First-principles data

Task: estimate the r2SCAN meta-GGA result for a (1-10)-oriented surface of SnZnCu2Se3S (P1, no. 1) (outermost layer CuSnSeS, subsurface CuSe, from the bulk band edges).
Answer: electron affinity 5.08 eV

Task: estimate the r2SCAN+rVV10 result for a random alloy of AgIn0.5Ga0.5Te2 (I-42d).
Answer: ΔE_mix 3.0 meV/atom, alloy interaction parameter 0.048 eV per shared site, ρ 5.95 g/cc and deviation from Vegard's law, (V − V_Vegard)/V_Vegard 0.0 %

Q: What does r2SCAN+U give for a (10-12)-oriented surface of CoAs2O6 (P-31m, no. 162) (outermost layer O, subsurface As)?
A: The height of occupied surface states above the valence-band maximum (VBM) is 0.60 eV and the isotropic surface stress f (tensile positive) is 1.3 N/m.

Q: What does r2SCAN with HSE06 band edges give for S_i in strontium thiocyanate (Sr(SCN)2) (C2/c, no. 15)?
A: The emission linewidth at 300 K for hole capture by the -1 charge state is 0.74 eV.

Task: estimate the HSE06 hybrid DFT result for a (11-1)-oriented surface of Mg3MnO8B2 (C2/m, no. 12) (outermost layer O, subsurface O and O, from the bulk band edges).
Answer: electron affinity 4.64 eV

Task: estimate the HSE06 hybrid DFT result for In on Cd's site in AgCd2AlS4 (I-42m) (remark: further charges may be stable).
Answer: (+/0) CTL above the VBM 2.43 eV and (+/0) CTL below the CBM 0.04 eV

Task: estimate the r2SCAN+U result for a (110)-oriented surface of columbite-type nickel metavanadate (outermost layer O, subsurface O and NiV).
Answer: surface energy σ 0.94 J/m²

Q: What does r2SCAN+rVV10 give for a (001)-oriented surface of C4H4BrCsN2O3 (P21/c, no. 14) (outermost layer H, subsurface O, from the bulk band edges)?
A: The electron affinity is 2.58 eV.

Q: What does HSE06 hybrid DFT give for a (10-11)-oriented surface of hexagonal antiperovskite Ba3SbN (outermost layer half a layer of N, subsurface 2 Ba, from the bulk band edges)?
A: The electron affinity is 1.10 eV.

Q: What does r2SCAN meta-GGA give for a (101)-oriented surface of InCd2CuS4 (I-42m, no. 121) (outermost layer half a layer of Cu, subsurface S, from the bulk band edges)?
A: The electron affinity is 4.90 eV.

Task: estimate the r2SCAN meta-GGA result for a (100)-oriented surface of tetragonal yttrium oxyfluoride (P4/nmm, no. 129) (outermost layer YOF, subsurface YOF).
Answer: unoccupied surface-state position below the conduction band edge 0.88 eV and isotropic surface stress f (tensile positive) 0.2 N/m

Task: estimate the r2SCAN meta-GGA result for a (101)-oriented surface of SnPd (Pnma, no. 62) (outermost layer Sn, subsurface Pd2Sn).
Answer: vacuum work function 4.53 eV

Q: What does HSE06 hybrid DFT give for the (Nb_W–V_Se) defect complex in 2H-tungsten diselenide (P63/mmc, no. 194)?
A: The pair binding energy (> 0 is attractive) for Nb_W^{-} + V_Se^{0} ⇌ (Nb_W–V_Se)^{-} is 0.09 eV.

Q: What does HSE06 hybrid DFT give for a random alloy of Ti0.744Zr0.256S2 (P-3m1)?
A: The calculated minimum direct band gap is 1.45 eV and the calculated band gap bowing parameter is -0.25 eV.

Q: What does r2SCAN meta-GGA give for a (001)-oriented surface of CuBaP2O7 (P-1, no. 2) (outermost layer CuPO3, subsurface O, from the bulk band edges)?
A: The ionization potential is 7.44 eV.

Q: What does r2SCAN meta-GGA give for a (100)-oriented surface of Hf3Ba4O10 (I4/mmm, no. 139) (outermost layer Hf3Ba4O10, subsurface Hf3Ba4O10)?
A: The height of occupied surface states above the valence-band maximum (VBM) is 0.79 eV, the unoccupied surface-state position below the conduction band edge is 0.50 eV and the isotropic surface stress f (tensile positive) is 1.7 N/m.

Task: estimate the HSE06 hybrid DFT result for Be interstitial migration in silicon (Si) (q=+2) (remark: The lowest form's or the saddle's largest moves, in the smaller cell and then in HSE06, add up to over 0.8 Å, so HSE06's value is less sure).
Answer: ΔE_m for 3D migration 0.05 eV

Task: estimate the r2SCAN with HSE06 band edges result for Li_i in diamond (carbon) (growth conditions giving the lowest defect formation energy) (remark: further charges may be stable).
Answer: midgap formation energy 6.92 eV

Q: What does HSE06 hybrid DFT give for a (110)-oriented surface of elpasolite BiNaCs2F6 (outermost layer half a layer of F, subsurface Cs2NaBiF2, from the bulk band edges)?
A: The electron affinity is 1.13 eV.

Task: estimate the r2SCAN+rVV10 result for a (100)-oriented surface of C8H12Li2N2O13 (P21/m, no. 11) (outermost layer 2 H, subsurface H2O4).
Answer: shift of the outer H atoms toward the vacuum, relative to the slab midplane -0.97 Å

Q: What does r2SCAN+rVV10 with HSE06 band edges give for Al on Li's site in LiAl(NH2)4 (P21/c) (remark: further charges may be stable)?
A: The emission linewidth at 300 K for hole capture by the +1 charge state is 0.84 eV.

Task: estimate the r2SCAN meta-GGA result for a neutral Ni vacancy in L12 MnNi3 (Pm-3m) (Ni-rich).
Answer: formation energy before geometry optimization 2.13 eV and change in net magnetic moment -0.2 μ_B

Task: estimate the r2SCAN meta-GGA result for the (B_Si–O_i) defect complex in beta-silicon nitride (remark: B_Si–O_i(+1) can rearrange into a lower defect; B_Si–O_i(0) can rearrange into a lower defect; B_Si–O_i can rearrange into a lower defect).
Answer: (+/0) CTL above the VBM 0.01 eV

Q: What does HSE06 hybrid DFT give for the (F_O–Ge_In) defect complex in bixbyite indium oxide (Ia-3, no. 206) (remark: shallow levels aren't counted)?
A: The equilibrium charge state over the whole gap is 2 e.